neutral B atom interacting with a neutral P atom in vacuum, lowest electronic state obtained, classical binary collision, repulsive part of the potential only, energy in the centre-of-mass frame | scalar-relativistic MP2 (remark: not checked against measurements; less sure, as one determinant describes the pair poorly) | momentum-transfer cross section (at 3000 eV): 0.122 Å²
neutral Ru atom interacting with a neutral Xe atom in vacuum, lowest electronic state obtained, classical binary collision, repulsive part of the potential only, energy in the centre-of-mass frame | scalar-relativistic Hartree-Fock (remark: not checked against measurements) | momentum-transfer cross section (at 100 eV): 5.65 Å² | momentum-transfer cross section (at 300 eV): 3.60 Å² | momentum-transfer cross section (at 1000 eV): 1.99 Å² | momentum-transfer cross section (at 3000 eV): 1.08 Å²